Simulation summary

We ran HISS on UIrSi3 (uranium iridium silicide) in I4mm, no. 107 and found that its DOS near EF (about ±0.4 eV) is 0.260 states/eV per atom, its spin polarisation of the electronic states near the Fermi level is 16.73 % and its maximum site-projected spin moment is 2.511 μ_B. We ran BEEF-vdW on a Ga_Ge center in Hf3Ge (hafnium germanide) in P1, no. 1 (substitution level 1/8) (remark: doubtful: it includes the strain energy of another functional's geometry) and found that its ΔE_sub is 0.79 eV. When a Zn_Ga center (site 4 of 4) in gallium sesquisulfide in Cm, no. 8 (substitution level 1/12) is calculated with LDA (remark: doubtful: it includes the strain energy of another functional's geometry), the ΔE_sub is 0.37 eV. When a neutral V_Pd center in intermetallic PdAu6 in P4/mmm, no. 123 (Au-rich environment, 28 atoms per supercell) is calculated with r2SCAN, the ΔEf is 0.87 eV. We ran r2SCAN+D3(BJ) on Zr3S5Te in R3, no. 146 and found that its CBM effective mass is 0.65 m₀. We ran HSE06 on the (11-20) facet of CsScCdBr6 (cesium scandium cadmium bromide) in P312, no. 149 (10.5 Å thick film) and found that its electron affinity is 3.42 eV. We ran HSE06 on the (001) surface of RbZnI3 in C2/m (11.7 Å film) and found that its calculated bandgap is 4.46 eV. We ran HSE12s on the (110) facet of Ni2Nb2GeSi in Pmc21, no. 26 (9.8 Å thick film) (remark: doubtful: it includes the strain energy of another functional's geometry) and found that its surface energy per unit area is 2.73 J/m^2. We ran PET-OMAD-S (machine-learned potential) on ordered In3Se3.5S0.5 in R-3m, no. 166 (intermediate pair configuration) (remark: doubtful: it includes the strain energy of another functional's geometry) and found that its pair interaction energy (negative = attractive) is -0.007 eV. When the (001) facet of bcc tantalum metal (4.9 Å thick film) is calculated with PET-OMAD-S (machine-learned potential), the surface energy per unit area is 2.66 J/m^2. Measurements on Ta (bcc, Im-3m) find a mean surface energy of 2.8 J/m². When Fe2Pt3Ni4 in C2/m is calculated with PET-OMat-S (machine-learned potential), the atomic volume is 12.8 Å³ per atom. When a neutral V_Si center in Hf4NiSi (hafnium nickel silicide) in I422, no. 97 (vs. pure elements, 24 atoms/cell) is calculated with HSE06 (remark: doubtful: it includes the strain energy of another functional's geometry), the ΔEf is 3.67 eV. When an Al_Sn center in intermetallic Au7AgIn2Sn2 in C2/m, no. 12 (substitution level 1/4) is calculated with r2SCAN, the ΔE_sub is 0.16 eV. We ran HSE12s on the (110) surface of Sr3CaZn2 in P4/mmm (5.5 Å film) and found that its calculated bandgap is 0.00 eV. When AlB2-type vanadium diboride is calculated with optB88-vdW, the DOS near EF (about ±0.4 eV) is 0.404 states/eV per atom. We ran r2SCAN on a Cd_Ca center in cubic Laves phase Rh2Ca (substitution level 1/8) and found that its DOS near EF (about ±0.4 eV) is 0.907 states/eV per atom. When ordered Cs0.5K0.5S in P-62m, no. 189 is calculated with r2SCAN, the alloy formation enthalpy from the P-62m parent compounds KS and CsS is 13.33 meV/atom. When the (100) surface of ScMnPt2 in I4/mmm (4.1 Å film) is calculated with HSE06, the calculated bandgap is 0.00 eV. When a Ge_Sn center (8-fold site) in intermetallic In5Ga2Sn4 in C2/m, no. 12 (substitution level 1/12) is calculated with r2SCAN, the ΔE_sub is 0.30 eV. When Ag2Au6Ga2Sb (silver gold gallium antimonide) in Cm, no. 8 is calculated with HSE06, the E_form is -0.05 eV per atom. When FeAlSi in I4mm is calculated with PBEsol, the lattice parameter a is 3.039 Å and the cell length c is 7.786 Å. When Li3BrI2 in Imm2, no. 44 is calculated with PBEsol (remark: without LO-TO splitting), the highest Γ-point phonon frequency is 336 cm⁻¹. We ran HISS on the (110) facet of MgZn2Te3 (magnesium zinc telluride) in C2221, no. 20 (11.8 Å thick film) and found that its electron affinity is 3.28 eV. We ran PET-OMat-S (machine-learned potential) on the (11-20) facet of YAgS2 (yttrium silver sulfide) in P3m1, no. 156 (8.0 Å thick film) and found that its surface energy per unit area is 0.50 J/m^2. When a neutral V_As center in BiAs3 (bismuth arsenide) in R-3m, no. 166 (32-atom supercell) is calculated with HSE06, the DOS near EF (about ±0.4 eV) is 0.184 states/eV per atom. We ran vdW-DF2 on a P_Si center (site 1 of 6) in ordered Si1.5Ge0.5C in P1, no. 1 (substitution level 1/12) and found that its DOS near EF (about ±0.4 eV) is 0.126 states/eV per atom. We ran r2SCAN on La3ZnO6 (lanthanum zinc oxide) in Cmc21, no. 36 and found that its lattice parameter a is 9.449 Å, its cell length b is 11.80 Å and its cell length c is 5.683 Å. When CrPd5Te (chromium palladium telluride) in P4/mmm, no. 123 is calculated with HSEsol (remark: not the ground state), the maximum site-projected spin moment is 3.597 μ_B. When Ti2Co2In in P4/mbm is calculated with r2SCAN, the lattice parameter a is 7.021 Å, the cell length c is 2.926 Å, the mass density is 7.561 g/cc, the average nearest-neighbor distance ⟨dNN⟩ is 2.562 Å and the minimum atomic pair distance r_min is 2.514 Å. When TiRuO4 (titanium ruthenium oxide) in P21/c, no. 14 is calculated with PBEsol (remark: without LO-TO splitting), the highest Γ-point phonon frequency is 726 cm⁻¹. When the (100) facet of intermetallic Ni3CuAl2 in Cmmm, no. 65 (3.5 Å thick film) is calculated with r2SCAN, the surface energy per unit area is 2.21 J/m^2. We ran AM05 on a Pb_Ga center (site 4 of 4) in Al2Ga2AsSb3 in Pm, no. 6 (substitution level 1/8) and found that its calculated energy separation between the highest filled and lowest empty states is 0.000 eV.